With PW6B95-D3(BJ)//ωB97X-D3(BJ), we obtain for the reactant complex of the gas-phase reaction Al(CH3CH(CH3)O)(CH3)2 + Si(OH)(NH2)3 → Al(OSi(NH2)3)(CH3)2 + CH3CH(CH3)OH (singlet; second reactant: a molecular model of a silanol on nitride; surface modeled: silicon nitride) (remark: not checked against measurements) a ΔH_298 with respect to the isolated reactants of -126.4 kJ/mol.

With PW6B95-D3(BJ)//ωB97X-D3(BJ), we obtain for the pre-reaction complex of the gas-phase oxidative addition Ru(CH2CHCHCH2)(CO)2 + Si2H6 → Ru(CH2CHCHCH2)(SiH3)2(CO)2 (singlet) (remark: not checked against measurements) a ΔH_298 with respect to the isolated reactants of -110.1 kJ/mol.

Calculations on the reactant complex of the gas-phase ligand exchange Ga(CH3)3 + AlI3 → Ga(CH3)2I + Al(CH3)I2 (singlet) with PBE0-D3(BJ)//ωB97X-D3(BJ) (remark: not checked against measurements) yield a ΔH_298 with respect to the isolated reactants of -46.0 kJ/mol.

With ωB97M-V//ωB97X-D3(BJ), we obtain for the reactant-side complex (gas-phase ligand exchange, IrF6 + Zn(C2H5)2 → Ir(C2H5)F5 + Zn(C2H5)F) (quartet) (remark: not checked against measurements; strong spin-orbit coupling is left out) a ΔH_298 with respect to the isolated reactants of -241.1 kJ/mol.

With PBE0-D3(BJ)//ωB97X-D3(BJ), we obtain for the reactant complex of the gas-phase protolysis TaBr5 + CH3OH → Ta(CH3O)Br4 + HBr (singlet) (remark: not checked against measurements) a ΔH_298 with respect to the isolated reactants of -78.2 kJ/mol.

With PBE0-D3(BJ)//ωB97X-D3(BJ), we obtain for the reactant complex of the gas-phase protolysis MoH2Cp2 + HI → MoH2CpI + CpH (singlet) (remark: not checked against measurements) a ΔH_298 with respect to the isolated reactants of -38.4 kJ/mol.

Calculations on the MoCl5···Si(OH)(CH3)(OSiH3)2 reactant complex leading to Mo(OSi(CH3)(OSiH3)2)Cl4 and HCl in the gas phase (doublet; second reactant: a molecular model of a silanol beside a methyl; surface modeled: a low-k organosilicate) with ωB97M-V//ωB97X-D3(BJ) (remark: not checked against measurements) yield a ΔH_298 with respect to the isolated reactants of -72.3 kJ/mol.

Calculations on the product complex of the gas-phase reaction HfCpCl3 + Si(NH2)4 → Hf(NH2)CpCl2 + SiCl(NH2)3 (singlet; second reactant: a molecular model of an amino group; surface modeled: silicon nitride) with PW6B95-D3(BJ)//ωB97X-D3(BJ) (remark: not checked against measurements) yield a ΔH_298 with respect to the isolated reactants of -102.9 kJ/mol.

Calculations on an intermediate of the gas-phase ligand exchange Ni(CH2CHCH2)Cp + AlH(CH3)2 → NiHCp + Al(CH2CHCH2)(CH3)2 (singlet, with both the old and the new bonds) with ωB97M-V//ωB97X-D3(BJ) (remark: not checked against measurements) yield a ΔH_298 with respect to the isolated reactants of -81.3 kJ/mol.

Calculations on the product complex for the gas-phase ligand-exchange reaction GaF3 + TiCl4 → GaClF2 + TiCl3F (singlet) with PBE0-D3(BJ)//ωB97X-D3(BJ) (remark: not checked against measurements) yield a ΔH_298 with respect to the isolated reactants of -158.1 kJ/mol.

Calculations on the product complex of the gas-phase reaction CH3C(O)OH + Si(OCH3)(OSiH3)3 → Si(OH)(OSiH3)3 + CH3OC(CH3)O (singlet; second reactant: a molecular model of a methoxy group; surface modeled: silica) with r2SCAN-D4//ωB97X-D3(BJ) (remark: not checked against measurements) yield a ΔH_298 with respect to the isolated reactants of -52.3 kJ/mol.

Calculations on the product complex of the gas-phase reaction Si(CH3)3(OCH3) + Si(OH)3(Si(OH)3) → Si(CH3)3(Si(OH)3) + Si(OH)3(OCH3) (singlet; second reactant: a molecular model of an oxygen vacancy, which is an Si-Si bond; surface modeled: silica) with ωB97M-V//ωB97X-D3(BJ) (remark: not checked against measurements) yield a ΔH_298 with respect to the isolated reactants of -65.6 kJ/mol.

With PBE0-D3(BJ)//ωB97X-D3(BJ), we obtain for the reactant complex of the gas-phase oxidative addition Rh(MeCp) + HCl → RhH(MeCp)Cl (triplet) (remark: not checked against measurements) a ΔH_298 with respect to the isolated reactants of -52.6 kJ/mol.

With r2SCAN-D4//ωB97X-D3(BJ), we obtain for the reactant complex of the gas-phase ligand exchange Ni(EtCp)2 + AlH3 → NiH(EtCp) + AlH2(EtCp) (triplet) (remark: not checked against measurements) a ΔH_298 with respect to the isolated reactants of -61.3 kJ/mol.

With PBE0-D3(BJ)//ωB97X-D3(BJ), we obtain for the reactant complex of the gas-phase reaction MoO2Br2 + SiF(OSiH3)3 → MoO(OSi(OSiH3)3)Br2F (singlet; second reactant: a molecular model of a fluoride; surface modeled: silica) (remark: not checked against measurements) a ΔH_298 with respect to the isolated reactants of -25.7 kJ/mol.

Calculations on the product complex of the gas-phase silylation Ir(CH2CHCH2)(CO)3 + Si2H6 → Ir(SiH3)(CO)3 + SiH3CH2CHCH2 (singlet) with PBE0-D3(BJ)//ωB97X-D3(BJ) (remark: not checked against measurements) yield a ΔH_298 with respect to the isolated reactants of -102.9 kJ/mol.